| Compound | System | Method | Remark | Result |
|---|---|---|---|---|
| amorphous InGaZnO4 of low density (4.75 g/cm³) | In atom (bonded to 5 O at 2.09 to 2.24 Å), defect-free, quenched sample 2 | r2SCAN with semicore states | such values missed their lab check, which had only other elements; a learned potential made the glass | ¹¹⁵In NQCC (C_Q) 90 MHz |
| electron-attachment-induced GeH₃ loss from gas-phase Al(GeH₃)Cl₂ giving AlCl₂⁻ | - | CCSD(T)//ωB97X-D3(BJ) | not checked against measurements | minimum energy thermochemically required for the reaction at 0 K 0.64 eV |
| SiHN(C(CH₃)(NCH₃))(CH₃)* → Me-amd* + SiH* on Si-terminated IrSi(011) (b < a < c) | Me-amd: N,N'-dimethylacetamidinate | rev-vdW-DF2 | this method missed its lab check; the saddle has no imaginary mode on a rigid slab | activation energy from the adsorbed reactant 0.80 eV |
| α-cristobalite SiO2(101) with 4.9 single silanols per nm² | band of the bend of OH bonded to Si (mixed with the motion of the slab's own bonds; Si-O stretch of OH bonded to Si; 8 modes per cell), 1.6 nm² cell | rev-vdW-DF2 | not checked against measurements | IR intensity per cell with the field normal to the surface 840 km/mol |
| amorphous indium gallium zinc oxide with an atomic ratio of In:Ga:Zn = 2:2:1 | O atom (bonded to 4 In; 3.77 Å from the defect) at interstitial H (charge -1; as H on metal; nearest metals In at 1.9 Å, In at 2.0 Å, In at 2.2 Å, Zn at 2.9 Å and Ga at 3.2 Å) | LAK on r2SCAN geometries | such values missed their lab check; a learned potential made the glass; usually not the lowest form at this charge | ¹⁷O quadrupole coupling constant (C_Q) -1.90 MHz |
| coherent interface of Cu(111) with Ru(0001) | surface cell ratio 1:1, misorientation 0°, Ru strain ε1 = -6.5%, ε2 = -6.5% | DFT-r2SCAN | an idealized interface; the partner is strained, as a thick film wouldn't be; a lower structure may exist; the partner has distorted | shortest Cu–Ru interatomic distance across the interface 2.54 Å |
| amorphous In-Ga-Zn oxide (In:Ga:Zn = 1:3:2) | O atom (bonded to 1 In, 1 Ga and 2 Zn; 2.01 Å from the defect) at interstitial H (charge +1; as a hydroxyl; nearest metals Zn at 2.4 Å, Zn at 2.5 Å, In at 2.6 Å, Ga at 2.6 Å and In at 2.7 Å) | HSE06 on r2SCAN geometries | such values missed their lab check; a learned potential made the glass | ¹⁷O quadrupole coupling constant (C_Q) 2.71 MHz |
| amorphous In-Ga-Zn oxide (In:Ga:Zn = 3:2:1) | O atom (bonded to 2 In, 1 Ga and 1 Zn; to 1 In, 1 Ga and 1 Zn without the defect; 3.07 Å from the defect) at interstitial H (charge -1; as a hydroxyl; nearest metals Zn at 2.6 Å, Ga at 2.6 Å, In at 2.8 Å, Ga at 2.9 Å and Zn at 3.3 Å) | HSE06 on r2SCAN geometries | such values missed their lab check; a learned potential made the glass; metals trap two of the electrons, and in HSE06 such forms are almost never as stable as charge +1; includes a lasting rearrangement of the glass | ¹⁷O quadrupole coupling constant (C_Q) 3.29 MHz |